rVV10 run on B₄N₂AsP [P1] (remark: doubtful: it includes the strain energy of another functional's geometry) finished: enthalpy of mixing ΔH_mix from the Cm end members B₂NP and B₂NAs = 8.507 meV per atom